Calculated properties

According to r2SCAN+rVV10, averaged at 300 K, tetragonal KSn2I4Br [#140] has a mean hole effective mass m_h* of 1.53 mₑ.

At the r2SCAN+rVV10, averaged at 300 K level, Li4CuCl5 [Cmmm] shows a mean hole effective mass m_h* of 1.01 mₑ.

At the r2SCAN+rVV10, averaged at 300 K level, rhombohedral Zn2AsPSe6 [#146] shows a mean hole effective mass m_h* of 0.75 mₑ.

At the r2SCAN, averaged at 300 K level, orthorhombic AlOI [#29] shows a mean hole effective mass m_h* of 0.88 mₑ.

At the r2SCAN+rVV10, averaged at 300 K level, PdGa2Cl6 [Fm-3m] shows a mean hole effective mass m_h* of 2.11 mₑ.

At the r2SCAN, averaged at 300 K level, orthorhombic BaInSbO [#31] shows a mean hole effective mass m_h* of 0.33 mₑ.

At the r2SCAN, averaged at 300 K level, rhombohedral Cr4Se3S3 [#146] shows a mean hole effective mass m_h* of 0.84 mₑ.

At the r2SCAN+U+rVV10, averaged at 300 K level, rhombohedral CsMnCrBr6 [#146] shows a mean hole effective mass m_h* of 2.21 mₑ.

At the r2SCAN+rVV10, averaged at 300 K level, tetragonal GaSn2I5 [#140] shows a mean hole effective mass m_h* of 1.37 mₑ.

According to r2SCAN+rVV10, averaged at 300 K, SbSeBr [P3m1] has a mean hole effective mass m_h* of 0.83 mₑ.

At the r2SCAN, averaged at 300 K level, orthorhombic CsMo2SbO8 [#27] shows a mean hole effective mass m_h* of 1.39 mₑ.

According to a calculation of effective masses (r2SCAN on HSE06's structure, without spin-orbit coupling), MgO has a mean hole effective mass m_h* of 2.24 mₑ, an electron density-of-states effective mass of 0.37 mₑ, an electron effective mass in the lightest direction of 0.37 mₑ, a largest principal value of the conduction-band effective mass tensor of 0.37 mₑ, a vertical energy gap from the conduction band edge to the next band up of 5.00 eV and a m*_DOS,h of 5.03 mₑ.

At the a calculation of effective masses (r2SCAN on HSE06's structure, without spin-orbit coupling) level, trigonal LaSnSbO6 [#149] shows a mean hole effective mass m_h* of 4.27 mₑ, an electron density-of-states effective mass of 0.47 mₑ, an electron effective mass in the lightest direction of 0.44 mₑ, a largest principal value of the conduction-band effective mass tensor of 0.55 mₑ, a vertical energy gap from the conduction band edge to the next band up of 1.49 eV and a m*_DOS,h of 14.13 mₑ.

According to a calculation of effective masses (r2SCAN on HSE06's structure, without spin-orbit coupling), tetragonal ScSbO4 [#109] has a mean hole effective mass m_h* of 1.89 mₑ, an electron density-of-states effective mass of 0.38 mₑ, an electron effective mass in the lightest direction of 0.33 mₑ, a largest principal value of the conduction-band effective mass tensor of 0.42 mₑ, a vertical energy gap from the conduction band edge to the next band up of 1.78 eV and a m*_DOS,h of 1.83 mₑ.

According to a calculation of effective masses (r2SCAN on HSE06's structure, without spin-orbit coupling), tetragonal ZnGaBO4 [#82] has a mean hole effective mass m_h* of 2.76 mₑ, an electron density-of-states effective mass of 0.38 mₑ, an electron effective mass in the lightest direction of 0.38 mₑ, a largest principal value of the conduction-band effective mass tensor of 0.39 mₑ, a vertical energy gap from the conduction band edge to the next band up of 4.29 eV and a m*_DOS,h of 4.30 mₑ.

At the r2SCAN+rVV10, averaged at 300 K level, monoclinic InTeCl [#12] shows a mean hole effective mass m_h* of 1.15 mₑ.